[RPA on r2SCAN's orbitals] Li_i in amorphous ZrSiO4, net charge +1, mean of the cells (remark: not checked against measurements; a learned potential made the glass; from 1 of 2 cells): barrier change versus r2SCAN for 10 Å migration from the most stable site = 0.01 eV
[RPA on r2SCAN's orbitals] an extra K atom in porous organosilicate glass (SiCOH) with two methyl groups to three Si, charge +1, mean over cells (remark: not checked against measurements; the glass is a bond-switching model; from 1 of 3 cells): barrier change versus r2SCAN for 10 Å migration from the most stable site = 0.02 eV
[RPA on r2SCAN's orbitals] an extra Li atom in amorphous Na2Si2O5, charge +1, mean over cells (remark: not checked against measurements; a learned potential made the glass; from 1 of 2 cells): barrier change versus r2SCAN for 10 Å migration from the most stable site = -0.04 eV
[RPA on r2SCAN's orbitals] Cu_i in amorphous Hf2Si2O5N2, net charge +1, mean of the cells (remark: not checked against measurements; a learned potential made the glass; from 1 of 2 cells): barrier change versus r2SCAN for 10 Å migration from the most stable site = 0.00 eV